An O atom (bonded to 1 In and 2 Ga; 2.89 Å from the defect) at an O vacancy (charge +2; the missing O was bonded to 2 In and 2 Ga; nearest metals In at 2.3 Å, Ga at 2.5 Å, In at 2.6 Å, Ga at 3.0 Å and Ga at 3.3 Å) in low-density a-InGaZnO4 (ρ = 5.53 g/cm³) was studied in LAK on r2SCAN geometries (remark: such values missed their lab check; a learned potential made the glass), where its oxygen-17 quadrupolar coupling C_Q equals 5.18 MHz.